Simulation summary

- hydrogen-containing Σ = 3 (112)[1-10] symmetrical tilt boundary in face-centred cubic Al, 1.28 solutes per nm² of boundary: DFT-PBEsol (remark: the same calculation in r2SCAN missed its lab check) solute segregation energy from its most stable site in bulk Al to the most favourable segregation site (negative for exothermic segregation) -0.25 eV